Task: estimate the r²SCAN + T-matrix and Boltzmann transport result for Ca on Ga's site in zinc-blende GaAs (F-43m) (charge -1, no free-carrier scattering, 1e20 defects/cm³) (remark: this method missed its lab check on dopants that give free carriers; the defect's scattering is probably a little low).
Answer: average rate of phonon scattering by defects at 0.5 THz 0.21 ns⁻¹, average rate of phonon scattering by defects at 1 THz 7.6 ns⁻¹, average rate of phonon scattering by defects at 1.5 THz 190 ns⁻¹, average rate of phonon scattering by defects at 2 THz 100 ns⁻¹, average rate of phonon scattering by defects at 3 THz 56 ns⁻¹ and average rate of phonon scattering by defects at 4 THz 5.2 ns⁻¹